First-principles data

crystal & space group & method & remark & energy of mixing from CrIr3 and CrCo3 in the Pm-3m structure [meV/atom] \\
\hline
Cr2Co3Ir3 & Fmmm & DFT (PBEsol) & doubtful: the cell and its end members may not have kept one structure & 4.364 \\
CrCoIr$_{2}$ & P4/mmm & MACE-MPA-0 (machine-learned potential) & doubtful: the cell and its end members may not have kept one structure & 4.389 \\